Calculated properties

r2SCAN predicts that Te incorporated on the I sublattice (Te_I) in Li2YO6I [R-3, no. 148] (1 in 4) has a net spin moment of the cell of 1 μB and a largest spin moment on one atom of 0.145 μB.